Compound	Symmetry	Theory	Result
Ca₂Au₆Ge	Fm3̄m, #225	HSE06	calculated band-gap energy 0.00 eV
TaCuAu	P6̄m2, #187	r²SCAN	formation energy from the elements -0.03 eV per atom